DFT results

Crystal & Case & Functional & Remark & ΔEB(B 1s) relative to B coordinated by 4 H and one B in B2H6 gas [eV] & Initial-state B 1s binding energy shift with respect to B bound to 4 H and another B in gaseous B2H6 [eV] & B 1s BE shift due to final-state effects (ref. B bound to 4 H and B in B2H6 vapour) [eV] \\
\hline
pristine β-Ga2O3(010) & B atom (in B2H5; bonded to 3 H and B, and to O of the surface) of reacted B2H6 (split into B2H5 (on O) and H (on Ga)), surface coverage 0.73 nm⁻² & r²SCAN ΔSCF on r²SCAN+rVV10 geometries & not checked against measurements; the surface is metastable, as it has a lower form; other products may be lower & 0.60 & 1.93 & -1.33 \\